DFT results

Compound, Space group, Functional, Result
K4CuAgAs2, C2/m, r²SCAN+rVV10, 3p-projected electron count per K site in the occupied bands 6.0; centroid of the occupied K 3p PDOS (E_VBM = 0) -14.70 eV; 3d-projected electron count per Cu site in the occupied bands 9.8; centroid of the occupied Cu 3d PDOS (E_VBM = 0) -1.89 eV; 4d-projected electron count per Ag site in the occupied bands 9.8; centroid of the occupied Ag 4d PDOS (E_VBM = 0) -4.23 eV
ZnBa₃Sb₂O₉, P3̄m1, r²SCAN, 5p-projected electron count per Ba site in the occupied bands 5.9; centroid of the occupied Ba 5p PDOS (E_VBM = 0) -10.16 eV; 3d-projected electron count per Zn site in the occupied bands 10; centroid of the occupied Zn 3d PDOS (E_VBM = 0) -4.24 eV; 5s-projected electron count per Sb site in the occupied bands 0.7; centroid of the occupied Sb 5s PDOS (E_VBM = 0) -8.01 eV
BaLi₂SbH, Cmcm, r²SCAN, 5p-projected electron count per Ba site in the occupied bands 6.0; centroid of the occupied Ba 5p PDOS (E_VBM = 0) -14.05 eV; 5s-projected electron count per Sb site in the occupied bands 1.7; centroid of the occupied Sb 5s PDOS (E_VBM = 0) -8.58 eV; 5p-projected electron count per Sb site in the occupied bands 5.0; centroid of the occupied Sb 5p PDOS (E_VBM = 0) -1.69 eV
SnZnCa₂, P2₁/m, r²SCAN, 3d-projected electron count per Zn site in the occupied bands 10; barycentre of the filled part of the Zn 3d band referenced to the Fermi energy -7.30 eV; 5s-projected electron count per Sn site in the occupied bands 1.7; barycentre of the filled part of the Sn 5s band referenced to the Fermi energy -7.13 eV; 5p-projected electron count per Sn site in the occupied bands 4.4; barycentre of the filled part of the Sn 5p band referenced to the Fermi energy -1.66 eV
NbTiBiO₆, P3̄1c, r²SCAN, 6s-projected electron count per Bi site in the occupied bands 1.8; centroid of the occupied Bi 6s PDOS (E_VBM = 0) -8.73 eV; 6p-projected electron count per Bi site in the occupied bands 1.1; centroid of the occupied Bi 6p PDOS (E_VBM = 0) -4.86 eV; 3d-projected electron count per Ti site in the occupied bands 1.9; centroid of the occupied Ti 3d PDOS (E_VBM = 0) -4.27 eV
Ga₂CrHf₆, P6̄2m, r²SCAN, 4p-projected electron count per Ga site in the occupied bands 2.5; barycentre of the filled part of the Ga 4p band referenced to the Fermi energy -2.32 eV
Ba2AlGe3, Pmm2, r²SCAN, 5p-projected electron count per Ba site in the occupied bands 6.0; barycentre of the filled part of the Ba 5p band referenced to the Fermi energy -13.84 eV; 3p-projected electron count per Al site in the occupied bands 2.4; barycentre of the filled part of the Al 3p band referenced to the Fermi energy -3.27 eV; 4s-projected electron count per Ge site in the occupied bands 1.4; barycentre of the filled part of the Ge 4s band referenced to the Fermi energy -8.88 eV
In₂AgCu, Amm2, r²SCAN, 5p-projected electron count per In site in the occupied bands 2.1; barycentre of the filled part of the In 5p band referenced to the Fermi energy -3.48 eV
La2Ni4RhSi3, P-4m2, r²SCAN, 4d-projected electron count per Rh site in the occupied bands 8.4; barycentre of the filled part of the Rh 4d band referenced to the Fermi energy -2.55 eV; 3p-projected electron count per Si site in the occupied bands 3.0; barycentre of the filled part of the Si 3p band referenced to the Fermi energy -3.33 eV
CrHfSi, P6̄2m, r²SCAN, 5d-projected electron count per Hf site in the occupied bands 3.2; barycentre of the filled part of the Hf 5d band referenced to the Fermi energy -2.40 eV; 3d-projected electron count per Cr site in the occupied bands 5.1; barycentre of the filled part of the Cr 3d band referenced to the Fermi energy -1.82 eV; 3p-projected electron count per Si site in the occupied bands 3.0; barycentre of the filled part of the Si 3p band referenced to the Fermi energy -3.33 eV
Ga₃ZnY₂, Pmm2, r²SCAN, 4p-projected electron count per Ga site in the occupied bands 2.5; barycentre of the filled part of the Ga 4p band referenced to the Fermi energy -2.72 eV
Al₂GaAg₉, P4/mmm, r²SCAN, 4d-projected electron count per Ag site in the occupied bands 9.8; barycentre of the filled part of the Ag 4d band referenced to the Fermi energy -5.25 eV; 4s-projected electron count per Ga site in the occupied bands 1.5; barycentre of the filled part of the Ga 4s band referenced to the Fermi energy -6.44 eV; 4p-projected electron count per Ga site in the occupied bands 2.6; barycentre of the filled part of the Ga 4p band referenced to the Fermi energy -3.34 eV
Ho2FeGa8, P4/mmm, r²SCAN, 4p-projected electron count per Ga site in the occupied bands 2.0; barycentre of the filled part of the Ga 4p band referenced to the Fermi energy -3.55 eV
AlGaCu₂Y, Imm2, r²SCAN, 4p-projected electron count per Ga site in the occupied bands 2.6; barycentre of the filled part of the Ga 4p band referenced to the Fermi energy -2.76 eV; 3p-projected electron count per Al site in the occupied bands 2.5; barycentre of the filled part of the Al 3p band referenced to the Fermi energy -3.11 eV
PtZr₄, I4/mmm, r²SCAN, 4d-projected electron count per Zr site in the occupied bands 3.1; barycentre of the filled part of the Zr 4d band referenced to the Fermi energy -1.61 eV; 5d-projected electron count per Pt site in the occupied bands 8.9; barycentre of the filled part of the Pt 5d band referenced to the Fermi energy -4.12 eV
FeNi₂Ge, P2₁/m, r²SCAN, 4p-projected electron count per Ge site in the occupied bands 3.3; barycentre of the filled part of the Ge 4p band referenced to the Fermi energy -4.81 eV
Sn₂IrCoLa, P4/nmm, r²SCAN, 5d-projected electron count per La site in the occupied bands 2.2; barycentre of the filled part of the La 5d band referenced to the Fermi energy -2.47 eV; 4f-projected electron count per La site in the occupied bands 0.2; barycentre of the filled part of the La 4f band referenced to the Fermi energy -1.57 eV; 3d-projected electron count per Co site in the occupied bands 7.9; barycentre of the filled part of the Co 3d band referenced to the Fermi energy -1.64 eV
NH4In(HPO3)2, P63mc, r²SCAN+rVV10, 5p-projected electron count per In site in the occupied bands 0.8; centroid of the occupied In 5p PDOS (E_VBM = 0) -4.75 eV; 3p-projected electron count per P site in the occupied bands 1.5; centroid of the occupied P 3p PDOS (E_VBM = 0) -5.20 eV; 2p-projected electron count per O site in the occupied bands 5.0; centroid of the occupied O 2p PDOS (E_VBM = 0) -2.60 eV
Ga₂ScAcO₆, R3̄, r²SCAN, 3d-projected electron count per Sc site in the occupied bands 1.1; centroid of the occupied Sc 3d PDOS (E_VBM = 0) -2.29 eV; 4s-projected electron count per Ga site in the occupied bands 0.5; centroid of the occupied Ga 4s PDOS (E_VBM = 0) -5.00 eV; 4p-projected electron count per Ga site in the occupied bands 0.7; centroid of the occupied Ga 4p PDOS (E_VBM = 0) -2.97 eV
Ag₃La₄Si, P4/mmm, r²SCAN, 5d-projected electron count per La site in the occupied bands 2.2; barycentre of the filled part of the La 5d band referenced to the Fermi energy -1.85 eV; 4f-projected electron count per La site in the occupied bands 0.2; barycentre of the filled part of the La 4f band referenced to the Fermi energy -1.33 eV; 4d-projected electron count per Ag site in the occupied bands 9.7; barycentre of the filled part of the Ag 4d band referenced to the Fermi energy -4.99 eV
ScCoGe, P4/nmm, r²SCAN, 4p-projected electron count per Ge site in the occupied bands 3.3; barycentre of the filled part of the Ge 4p band referenced to the Fermi energy -3.24 eV
LuAg₂NaF₈, I422, r²SCAN, 4d-projected electron count per Ag site in the occupied bands 9.3; centroid of the occupied Ag 4d PDOS (E_VBM = 0) -2.24 eV; 5d-projected electron count per Lu site in the occupied bands 0.9; centroid of the occupied Lu 5d PDOS (E_VBM = 0) -3.81 eV; 4f-projected electron count per Lu site in the occupied bands 14; centroid of the occupied Lu 4f PDOS (E_VBM = 0) -1.50 eV
GaScLa, Pnma, r²SCAN, 4s-projected electron count per Ga site in the occupied bands 1.2; barycentre of the filled part of the Ga 4s band referenced to the Fermi energy -6.11 eV; 4p-projected electron count per Ga site in the occupied bands 2.6; barycentre of the filled part of the Ga 4p band referenced to the Fermi energy -1.46 eV
C19H15O2P, P-1, r²SCAN+rVV10, 2p-projected electron count per O site in the occupied bands 4.5; centroid of the occupied O 2p PDOS (E_VBM = 0) -4.86 eV